According to PBE, Si5C3 in P3m1 (remark: doubtful) has an energy of mixing from C and Si in the P63/mmc structure of 100.5 meV/atom.
At the TPSS level, trigonal Si$_{3}$C$_{5}$ in P3m1, No. 156 (remark: doubtful: it includes the strain energy of another functional's geometry) shows an energy of mixing from C and Si in the P63/mmc structure of 136.5 meV/atom.